{"compound": "Au₃InSbBi(001)", "space_group": "P2₁/m", "system": "8.8 Å film", "method": "HSE06", "remark": "doubtful: it includes the strain energy of another functional's geometry", "γ_surf [J m-2]": 0.36}
{"compound": "CdHg2S3", "space_group": "Cc", "system": "(010) surface, 18.6 Å film", "method": "PBEsol+D3(BJ)", "remark": "doubtful: it includes the strain energy of another functional's geometry", "γ_surf [J m-2]": 0.61}
{"compound": "α-iron sesquioxide(112̄0)", "system": "9.4 Å film", "method": "PET-OMat-S (machine-learned potential)", "γ_surf [J m-2]": 1.23, "observed": "Fe2O3 (R-3c): mean surface energy 1.357 J/m²"}
{"compound": "CuPt(110)", "space_group": "Pmc2₁", "system": "4.5 Å film", "method": "r2SCAN", "γ_surf [J m-2]": 1.68}
{"compound": "Al₄RhRu₃(100)", "space_group": "I4/mmm", "system": "6.3 Å film", "method": "PET-OMAD-S (machine-learned potential)", "γ_surf [J m-2]": 2.37}
{"compound": "OsCs₂O₂Cl₄(100)", "space_group": "I4/mmm", "system": "14.4 Å film", "method": "MACE-MPA-0 (machine-learned potential)", "γ_surf [J m-2]": 0.09}
{"compound": "Ni₄PdCo(112̄0)", "space_group": "P3m1", "system": "3.8 Å film", "method": "SevenNet-0 (machine-learned potential)", "γ_surf [J m-2]": 2.06}
{"compound": "TiHfSi(101̄0)", "space_group": "P6̄2m", "system": "6.0 Å film", "method": "r2SCAN", "γ_surf [J m-2]": 2.58}
{"compound": "Y3CBi", "space_group": "P4/mbm", "system": "(100) surface, 10.3 Å film", "method": "PBEsol", "γ_surf [J m-2]": 1.15}
{"compound": "Hf2CoSn", "space_group": "P21/m", "system": "(100) surface, 16.3 Å film", "method": "r2SCAN", "γ_surf [J m-2]": 1.39}
{"compound": "Ag₇Au₂(101̄0)", "space_group": "P6̄2m", "system": "20.6 Å film", "method": "EAM (force field)", "γ_surf [J m-2]": 1.01}
{"compound": "PtScMg(001)", "space_group": "Pnma", "system": "12.4 Å film", "method": "HSE06", "remark": "doubtful: it includes the strain energy of another functional's geometry", "γ_surf [J m-2]": 1.30}
{"compound": "Zr2Co2Sn", "space_group": "P4/mbm", "system": "(100) surface, 7.1 Å film", "method": "LDA", "remark": "doubtful: it includes the strain energy of another functional's geometry", "γ_surf [J m-2]": 2.05}
{"compound": "Nb2CuCS2", "space_group": "P3m1", "system": "(11-20) surface, 6.6 Å film", "method": "r2SCAN", "remark": "doubtful: it includes the strain energy of another functional's geometry", "γ_surf [J m-2]": 1.38}
{"compound": "Pt5Pd", "space_group": "P4/mmm", "system": "(110) surface, 3.9 Å film", "method": "GAM", "remark": "doubtful: it includes the strain energy of another functional's geometry", "γ_surf [J m-2]": 1.59}
{"compound": "InAu₂Mg₄(101̄1)", "space_group": "R3̄m", "system": "4.0 Å film", "method": "PBEsol", "γ_surf [J m-2]": 0.92}
{"compound": "CuFeSb", "space_group": "R3m", "system": "(11-20) surface, 4.1 Å film", "method": "SOGGA", "remark": "doubtful: it includes the strain energy of another functional's geometry", "γ_surf [J m-2]": 1.38}
{"compound": "Al₂InPd₈(100)", "space_group": "C2/m", "system": "19.3 Å film", "method": "HSE06", "remark": "doubtful: it includes the strain energy of another functional's geometry", "γ_surf [J m-2]": 1.60}
{"compound": "V₂TiN(100)", "space_group": "P4/nmm", "system": "9.0 Å film", "method": "rev-vdW-DF2", "remark": "doubtful: it includes the strain energy of another functional's geometry", "γ_surf [J m-2]": 2.94}
{"compound": "Bi₂CaO₆(112̄0)", "space_group": "P3̄1m", "system": "11.1 Å film", "method": "HSE06", "γ_surf [J m-2]": 1.05}
{"compound": "InPt₂Y(100)", "space_group": "P2₁/m", "system": "10.5 Å film", "method": "r2SCAN+SOC", "remark": "doubtful: it includes the strain energy of another functional's geometry", "γ_surf [J m-2]": 0.94}
{"compound": "Hf3N4", "space_group": "C2/m", "system": "(001) surface, 10.8 Å film", "method": "PET-MAD-S 1.6 (machine-learned potential)", "γ_surf [J m-2]": 1.56}
{"compound": "Ir₃Nb₂Mg(110)", "space_group": "P4/mmm", "system": "6.2 Å film", "method": "HSE06", "remark": "doubtful: it includes the strain energy of another functional's geometry", "γ_surf [J m-2]": 2.36}
{"compound": "GaAg₂CaS₄(100)", "space_group": "I4̄2m", "system": "16.9 Å film", "method": "LDA", "remark": "doubtful: it includes the strain energy of another functional's geometry", "γ_surf [J m-2]": 0.56}
{"compound": "AgIBr₂(100)", "space_group": "C2/m", "system": "14.7 Å film", "method": "LDA", "remark": "doubtful: it includes the strain energy of another functional's geometry", "γ_surf [J m-2]": 0.17}
{"compound": "Ta4Nb3", "space_group": "R-3m", "system": "(0001) surface, 13.2 Å film", "method": "HSE06", "remark": "doubtful: it includes the strain energy of another functional's geometry", "γ_surf [J m-2]": 2.87}
{"compound": "PdBaGe(110)", "space_group": "P2₁3", "system": "14.3 Å film", "method": "r2SCAN+SOC", "γ_surf [J m-2]": 0.83}
{"compound": "GaTa₄B(110)", "space_group": "P4/mcc", "system": "8.5 Å film", "method": "SOGGA", "remark": "doubtful: it includes the strain energy of another functional's geometry", "γ_surf [J m-2]": 3.13}
{"compound": "Ni2AgAl3", "space_group": "P3m1", "system": "(11-20) surface, 6.9 Å film", "method": "EAM (force field)", "γ_surf [J m-2]": 1.24}
{"compound": "Sc3Zn4Al2", "space_group": "C2/m", "system": "(001) surface, 21.8 Å film", "method": "N12", "remark": "doubtful: it includes the strain energy of another functional's geometry", "γ_surf [J m-2]": 1.38}
{"compound": "Ga₅Mn₂(100)", "space_group": "P4/mbm", "system": "13.0 Å film", "method": "SevenNet-l3i5 (machine-learned potential)", "γ_surf [J m-2]": 0.74}
{"compound": "Heusler InCu₂Mn(110)", "system": "4.3 Å film", "method": "HSE06", "remark": "doubtful: it includes the strain energy of another functional's geometry", "γ_surf [J m-2]": 1.03}